Simulation summary

Formula	Space group	System	Method	a-axis length [Å]	Cell parameter along the b axis [Å]	c-axis lattice parameter [Å]	ρ_calc [g cm⁻³]	Average nearest-neighbor distance ⟨d_NN⟩ [Å]	d_min(S–first shell) [Å]
CsSiS₃	P1̄	+1.5% strain applied along the [100] axis	DFT-r2SCAN	6.306	7.015	7.751	2.995	2.423	2.145